According to r2SCAN, LiCu2BiS4 (space group I-42m, no. 121) (under biaxial strain of -1.5% in the (001) plane) has a DOS within ~0.2 eV of EF of 0.438 states/eV per atom, an E_strained − E_unstrained of 1.592 meV per atom and a direction-averaged in-plane stress σip (positive for tension) of -0.796 GPa.
At the rVV10 level, WSeTe (space group C2/m, no. 12) (under biaxial strain of -3% in the (100) plane) shows a DOS within ~0.2 eV of EF of 0.296 states/eV per atom, an E_strained − E_unstrained of 24.98 meV per atom and a direction-averaged in-plane stress σip (positive for tension) of -5.446 GPa.
According to HSE06, MoNi2 (space group P6/mmm) has a DOS within ~0.2 eV of EF of 0.577 states/eV per atom, a ⟨vF⟩ of 6.006 10⁵ m/s, a Hill-averaged shear modulus GH of 98.46 GPa, a modulus of elasticity (Hill average) of 262.6 GPa, a C11 of 428.4 GPa and a C12 of 218.5 GPa.
According to HISS, Fe4Ir (space group I4/m, no. 87) has a DOS within ~0.2 eV of EF of 0.299 states/eV per atom, a spin polarisation near the Fermi level of -40.18 % and a maximum site-projected spin moment of 3.200 μB.